Computed values

formula  system  functional  remark  result
OH-terminated amorphous SiO2 (4.1 OH nm⁻²)  band of the C-C stretch of CH3 bonded to C (mixed with the C-C stretch of CH2 bonded to C and Si; one mode per cell) at the reacting site after the step O-H* + O-Si(nPr)Cl2* → (O)2Si(nPr)Cl* + HCl (earlier: Si(nPr)Cl3 binds at O-H and loses Cl as HCl), supercell cross-section 1.5 nm²  DFT-PBEsol  not checked against measurements; one small patch, and a learned potential made the glass; the product may have lower forms  integrated IR absorption intensity per cell, polarised along the surface normal 0.6 km/mol
NH2/NH-terminated β-Si3N4(0001) (6.0 NH2 nm⁻², 6.0 NH nm⁻²)  band of the scissor of NH2 bonded to Si (2 modes per cell) at the reacting site after the step N-H* + RuCp2 → N-Ru(C5H5)* + CpH, supercell cross-section 1.5 nm²  DFT-PBEsol  not checked against measurements; the product may have lower forms; rough, from few k-points  integrated IR absorption intensity per cell, summed over both in-plane polarisations 3.5 km/mol
Si(100)-(2×1), with one H on each dimer atom  band of the symmetric B-H stretch of BH2 bonded to B (one mode per cell) at the reacting site after the step Si-H* + B2H6 → Si-B2H5* + H2, 1.2 nm² cell  DFT-PBEsol  not checked against measurements; the product may have lower forms; rough, from few k-points  integrated IR absorption intensity per cell, summed over both in-plane polarisations 140 km/mol
clean Mo(110) surface  band of the symmetric Mo-C stretch of CH2 bonded to C and three Mo (mixed with the skeletal bend at CH2 bonded to C and three Mo; skeletal bend at Mo bonded to C and 10 Mo; one mode per cell) at the reacting site before the step Et* + H* → C2H6 (earlier: C2H6 dissociates at a bond to H), supercell cross-section 1.1 nm²  r²SCAN+rVV10  not checked against measurements  integrated IR absorption intensity per cell, polarised along the surface normal 0.0 km/mol
clean Ir(111) surface  band of the skeletal bend at CH bonded to two C and Co (mixed with the antisymmetric Co-C stretch of CH bonded to two C and Co; the lower in wavenumber of 2 such; 2 modes per cell) at the reacting site after the step CoCp(CO)2 → Co(C5H5)(CO)* + CO*, supercell cross-section 1.0 nm²  rev-vdW-DF2  not checked against measurements; the product may have lower forms  integrated IR absorption intensity per cell, polarised along the surface normal 1.8 km/mol
hydroxylated α-Al2O3(0001), with 15.3 bridging OH per nm²  band of the bend of OH bonded to two Al (mixed with the bend of OH bonded to two Al and Hf; the highest in wavenumber of 3 such; one mode per cell) at the reacting site before the step O-H* + (O)2HfCl2* → (O)3HfCl* + HCl (earlier: HfCl4 binds at O-H and loses Cl as HCl, then the grafted group loses Cl as HCl to another O-H), 1.4 nm² cell  DFT-PBEsol  not checked against measurements; rough, from few k-points  integrated IR absorption intensity per cell, summed over both in-plane polarisations 22 km/mol
(-111) facet of monoclinic HfO2 hydroxylated to 2.3 terminal and 2.3 bridging OH sites per nm²  band of the torsion of OH bonded to Hf (mixed with the motion of the slab's own bonds; one mode per cell) at the reacting site before the step O-H* + MoOCl4 → O-MoOCl3* + HCl, supercell cross-section 1.3 nm²  r²SCAN+rVV10  not checked against measurements; other bonds also changed, which the equation doesn't show; less sure, as it couples to atoms that were held  integrated IR absorption intensity per cell, polarised along the surface normal 21 km/mol
OH-terminated amorphous InGaZnO4 (6.9 OH nm⁻²)  band of the Al-O stretch of O bonded to Al, In and Zn (mixed with the Zn-O stretch of O bonded to Al, In and Zn; the higher in wavenumber of 2 such; one mode per cell) at the reacting site after the step O-H* + O-AlCl2* → (O)2AlCl* + HCl (earlier: AlCl3 monomer binds at O-H and loses Cl as HCl), supercell cross-section 1.2 nm²  DFT-PBEsol  not checked against measurements; one small patch, and a learned potential made the glass; other bonds also changed, which the equation doesn't show; the product may have lower forms; rough, from few k-points  integrated IR absorption intensity per cell, summed over both in-plane polarisations 71 km/mol